bare Ru(0001), N atom (in C2H6NSi; bonded to 2 C and Si) of reacted SiH3(NMe2) (split into C2H6NSi (on Ru) and 3 × H (on Ru)), coverage 0.99 per nm²
functional: RPBE ΔSCF on r²SCAN+rVV10 geometries
remark: not checked against measurements; other products may be lower
core-level N 1s binding-energy shift (relative to N bonded to 2 C and Si in gaseous SiH3(NMe2), after adding the adsorbate-free surface's work function): -1.01 eV

bare GaN(101̄0) surface, N atom (in C2H6N; bonded to 2 C, and to 2 Ga of the surface) of the adsorbed product of the step Hf(NMe2)4 → Hf(NMe2)3* + NMe2*, coverage 1.01 per nm²
functional: r²SCAN ΔSCF on r²SCAN+rVV10 geometries
remark: not checked against measurements; the product may have lower forms
N 1s XPS peak shift in binding energy, with N bonded to 2 C and one Hf in vapor-phase Hf(NMe2)4 set to zero: 0.37 eV
initial-state contribution to the N 1s core-level shift relative to N bonded to 2 C and Hf in gas-phase Hf(NMe2)4: 2.14 eV
core-hole screening contribution to the N 1s core-level shift with respect to N bound to 2 C and Hf in gas-phase TDMAH: -1.77 eV

bare C54-TiSi2(001), N atom (bonded to 2 C and Si) of intact adsorbed SiMe2(NMe2)2, coverage 0.64 per nm²
functional: RPBE ΔSCF on r²SCAN+rVV10 geometries
remark: not checked against measurements; the thin slab distorts; the surface is metastable, as it has a lower form; the hole is probably overscreened in this small cell
ΔBE(N 1s) vs. N bonded to 2 C and Si in Me2Si(NMe2)2(g) after adding Φ of the adsorbate-free surface: -0.42 eV

bare NiAl(110), N atom (bonded to 2 H and C, and to Al of the surface) of intact adsorbed tBuNH2, coverage 1.08 per nm²
functional: RPBE ΔSCF on r²SCAN+rVV10 geometries
remark: not checked against measurements
core-level N 1s binding-energy shift (relative to N bonded to 2 H and C in gaseous tBuNH2, after adding the adsorbate-free surface's work function): 0.00 eV

Al₀.₂₅Ga₀.₇₅N capped with Si₃N₄ on its polar surfaces, N atom (bonded to 3 Si at 1.73 to 1.80 Å; 1.8 Å from the defect's centre; 1.7 Å into the amorphous Si3N4 from the interface at the N face (000-1) of Al0.25Ga0.75N) at a Si dangling bond (backed by three N) (charge +1; 0.6 Å into the amorphous Si3N4 from the interface at the N face (000-1) of Al0.25Ga0.75N) in a stack
functional: PBEsol ΔSCF on HSE06 geometries
remark: atoms' shifts narrowly missed their lab check; one small model of the interface; includes this model's interface dipole
ΔE_B(N 1s) with respect to the mean E_B inside the Al₀.₂₅Ga₀.₇₅N without the defect: 1.03 eV
N 1s binding energy shift due to initial-state effects, relative to the line averaged over the Al₀.₂₅Ga₀.₇₅N interior before the defect is introduced: 0.52 eV
screening part of ΔBE(N 1s) vs. avg. BE inside defect-free Al₀.₂₅Ga₀.₇₅N: 0.51 eV

clean Rh(111) surface, N atom (bonded to 2 C and Sn; one of 2 alike) of intact adsorbed Sn(NMe2)4, coverage 1.01 per nm²
functional: RPBE ΔSCF on r²SCAN+rVV10 geometries
remark: not checked against measurements; partly dissociated, with a bond stretched by over 18%; at best metastable, as a reacted form is lower
N 1s core-level shift (CLS) from N bonded to 2 C and one Sn in the isolated Sn(NMe2)4 molecule, aligned to the vacuum level by adding the adsorbate-free slab's work function: -1.17 eV

amorphous SiO₂ surface with OH at an areal density of 4.1 nm⁻², N atom (in a molecule with no bond to the surface; bonded to 2 C and Mo; one of 4 alike) of intact adsorbed Mo(NMe2)4, coverage 0.69 per nm²
functional: r²SCAN ΔSCF on r²SCAN+rVV10 geometries
remark: not checked against measurements; one small patch, and a learned potential made the glass; the surface is metastable, as it has a lower form; at best metastable, as a reacted form is lower
core-level N 1s binding-energy shift (relative to N bonded to 2 C and Mo in gaseous Mo(NMe2)4): 0.58 eV
initial-state part of the N 1s shift (relative to N bonded to 2 C and Mo in gaseous Mo(NMe2)4): 1.23 eV
final-state (screening) part of the N 1s shift (relative to N bonded to 2 C and Mo in gaseous Mo(NMe2)4): -0.65 eV

rutile SnO2 (P42/mnm), N on O's site next to Sb on Sn's site, charge 0, atom: N with 1 Sb at 1.96 Å and 2 Sn at 2.03 to 2.04 Å, part of the defect
functional: r²SCAN ΔSCF
remark: such values missed their lab check
N 1s binding energy minus that of nitrogen substituting for oxygen in charge state -1: 0.91 eV
initial-state component of the N 1s XPS chemical shift, referenced to nitrogen substituting for oxygen in the -1 charge state: 0.89 eV
final-state relaxation contribution to the N 1s BE shift (reference: N on the O sublattice at charge -1): 0.02 eV